Simulation summary

We ran PBE0-D3(BJ)//ωB97X-D3(BJ) on the reactant complex of the gas-phase protolysis MoCl5 + CH3CH(CH3)OH → Mo(CH3CH(CH3)O)Cl4 + HCl (doublet) (remark: not checked against measurements) and found that its enthalpy minus the summed enthalpies of the isolated reactants, all at 298 K is -72.1 kJ mol⁻¹.

When the exit-channel complex of the gas-phase AlH(CH$_3$)$_2$ + SiH$_2$I$_2$ → Al(CH$_3$)$_2$I + SiH$_3$I ligand exchange (singlet spin state) is calculated with r2SCAN-D4//ωB97X-D3(BJ) (remark: not checked against measurements), the enthalpy minus the summed enthalpies of the isolated reactants, all at 298 K is -114.5 kJ mol⁻¹.

When the product complex of the gas-phase ligand exchange TaCl5 + Al(N(CH3)2)3 → Ta(N(CH3)2)Cl4 + Al(N(CH3)2)2Cl (singlet) is calculated with r2SCAN-D4//ωB97X-D3(BJ) (remark: not checked against measurements), the enthalpy minus the summed enthalpies of the isolated reactants, all at 298 K is -208.5 kJ mol⁻¹.

We ran ωB97M-V//ωB97X-D3(BJ) on the initial complex of IrCl₃ with Zn(C₂H₅)₂ on the gas-phase ligand-exchange pathway to Ir(C₂H₅)Cl₂ + Zn(C₂H₅)Cl (S = 1) (remark: not checked against measurements; strong spin-orbit coupling is left out) and found that its enthalpy minus the summed enthalpies of the isolated reactants, all at 298 K is -82.3 kJ mol⁻¹.

When the initial complex formed between InCl$_3$ and SiCl$_2$ in the gas phase en route to the insertion product In(SiCl$_3$)Cl$_2$ (singlet spin state) is calculated with PBE0-D3(BJ)//ωB97X-D3(BJ) (remark: not checked against measurements), the enthalpy minus the summed enthalpies of the isolated reactants, all at 298 K is -81.5 kJ mol⁻¹.

We ran PBE0-D3(BJ)//ωB97X-D3(BJ) on the reactant complex of the gas-phase oxidative addition Ru(dmbd)(CO)2 + HCl → RuH(dmbd)Cl(CO)2 (singlet; dmbd: 2,3-dimethylbutadiene) (remark: not checked against measurements) and found that its enthalpy minus the summed enthalpies of the isolated reactants, all at 298 K is -41.9 kJ mol⁻¹.

We ran PW6B95-D3(BJ)//ωB97X-D3(BJ) on the initial complex formed between SiHCl$_3$ and SiH$_2$ in the gas phase en route to the insertion product SiH$_3$SiCl$_3$ (singlet spin state) (remark: not checked against measurements) and found that its enthalpy minus the summed enthalpies of the isolated reactants, all at 298 K is -36.5 kJ mol⁻¹.

When the pre-reaction complex for the gas-phase abstraction reaction TiF$_4$ + SiH$_3$ → TiF$_3$ + SiH$_3$F (spin multiplicity 2) is calculated with ωB97M-V//ωB97X-D3(BJ) (remark: not checked against measurements), the enthalpy minus the summed enthalpies of the isolated reactants, all at 298 K is -0.3 kJ mol⁻¹.

When the initial complex formed between SiH$_2$I$_2$ and SiH$_2$ in the gas phase en route to the insertion product SiH$_3$SiHI$_2$ (singlet spin state) is calculated with PBE0-D3(BJ)//ωB97X-D3(BJ) (remark: not checked against measurements), the enthalpy minus the summed enthalpies of the isolated reactants, all at 298 K is -70.6 kJ mol⁻¹.

We ran PBE0-D3(BJ)//ωB97X-D3(BJ) on the reactant complex of the gas-phase oxidative addition RhCl(CO) + SiH2Cl2 → RhH(SiHCl2)Cl(CO) (triplet) (remark: not checked against measurements) and found that its enthalpy minus the summed enthalpies of the isolated reactants, all at 298 K is -38.4 kJ mol⁻¹.

We ran PW6B95-D3(BJ)//ωB97X-D3(BJ) on the reactant complex of the gas-phase ligand exchange MoO2Br2 + SiH3N(CH3)2 → MoO2(N(CH3)2)Br + SiH3Br (singlet) (remark: not checked against measurements) and found that its enthalpy minus the summed enthalpies of the isolated reactants, all at 298 K is -54.7 kJ mol⁻¹.

We ran PBE0-D3(BJ)//ωB97X-D3(BJ) on the precursor complex in the gas-phase ligand metathesis of NiCl$_2$ with Si$_2$H$_6$ giving NiHCl and SiH$_3$SiH$_2$Cl (spin triplet) (remark: not checked against measurements) and found that its enthalpy minus the summed enthalpies of the isolated reactants, all at 298 K is -41.3 kJ mol⁻¹.